First-principles data

Formula	Space group	System	Method	Result
NiPtTi₂Si₂	#160	-	LAK	formation enthalpy -0.8 eV/atom
Al₄Nb₂La	#139	-	MACE-MPA-0 (machine-learned potential)	incompressibility 105 GPa
C₁₂H₈AuN₅O₃	#5	+1.5% biaxial strain in the (001) plane	r2SCAN+D3(BJ)	E_strained − E_unstrained 0.503 meV per atom; average of the two in-plane principal stresses (tension taken as positive) 0.498 GPa
Al₅Pt₂Co	#139	-	EAM (force field)	Hill-averaged shear modulus G_H 50.80 GPa; VRH Young's modulus 136.4 GPa; C11 199.5 GPa; C12 128.6 GPa; C13 117.6 GPa; C33 181.0 GPa